Calculated properties

## wurtzite GaN in P63mc, Be on Ga's site next to Fe on Ga's site, charge 0, spin 3, about C1 symmetry, nucleus: Ga with 4 N at 1.93 to 1.95 Å, 3.16 Å from the atom with the most spin
HSE06 results
remark: a state with opposed spins is lower; not HSE06's ground state
⁶⁹Ga quadrupolar coupling constant C_Q: 13.3 MHz
η_EFG: 0.23
spin density integrated over the atom's Voronoi cell: 0.003 electrons
PAW-sphere s spin population of the atom: -0.004 electrons
atomic p spin population ρ_p (PAW sphere): -0.005 electrons
atomic d spin population ρ_d (PAW sphere): 0.011 electrons

## beta-Ga2O3 in C2/m, Ti on Ga's site next to interstitial H, charge +1, spin 1/2, on the Ga site with 6 O at a mean 2.00 Å, about C1 symmetry, nucleus: Ga with 6 O at 1.93 to 2.09 Å, 3.04 Å from the atom with the most spin
HSE06 results
⁶⁹Ga quadrupolar coupling constant C_Q: 9.04 MHz
η_EFG: 0.43
spin density integrated over the atom's Voronoi cell: 0.007 electrons
PAW-sphere s spin population of the atom: 0.006 electrons
atomic p spin population ρ_p (PAW sphere): 0.002 electrons
atomic d spin population ρ_d (PAW sphere): 0.001 electrons